orthorhombic NbRuIrCo (space group Pmmm, #47), at 6 GPa
functional: optB88-vdW
electronic DOS in a window of about ±0.2 eV centered on the Fermi energy: 0.864 states/eV per atom
⟨vF⟩: 4.130 10⁵ m/s